Computed values

Crystal; Symmetry; Method; Density of states within about 0.2 eV of the Fermi level [states/eV per atom]
Zr₂Nb₂CN₃; Imm2, #44; PBEsol; 0.493